Simulation summary

the reaction SiFI* → SiF* + I* on Si-terminated NbSi2(10-12); rev-vdW-DF2; Si-I bond length in the transition state (breaking bond) 2.85 Å; imaginary frequency of the transition state (magnitude, rigid slab) 89 1/cm; net charge on the adsorbate at the saddle point (Bader partitioning) -0.45 e; ZPE(TS) − ZPE(reactant state) -0.01 eV
SiF$_{2}$I_ad → SiF$_{2}$_ad + I_ad on IrSi (011) (Si-terminated, axes b < a < c); rev-vdW-DF2; Si-I bond length in the transition state (breaking bond) 2.85 Å; imaginary frequency of the transition state (magnitude, rigid slab) 22 1/cm; net charge on the adsorbate at the saddle point (Bader partitioning) 0.16 e; ZPE(TS) − ZPE(reactant state) -0.01 eV
SiI$_{3}$_ads → SiI$_{2}$_ads + I_ads on silicon-terminated CoSi$_{2}$(111); rev-vdW-DF2; Si-I bond length in the transition state (breaking bond) 2.71 Å; imaginary frequency of the transition state (magnitude, rigid slab) 21 1/cm; net charge on the adsorbate at the saddle point (Bader partitioning) -0.08 e; ZPE(TS) − ZPE(reactant state) -0.01 eV
the reaction SiI* + H* → HI* + Si* on Ni/Si-terminated NiSi(111); rev-vdW-DF2; Si-I bond length in the transition state (breaking bond) 3.29 Å; iodine-hydrogen distance in the activated complex (bond being formed) 1.79 Å; imaginary frequency of the transition state (magnitude, rigid slab) 53 1/cm; net charge on the adsorbate at the saddle point (Bader partitioning) -0.05 e; ZPE(TS) − ZPE(reactant state) -0.10 eV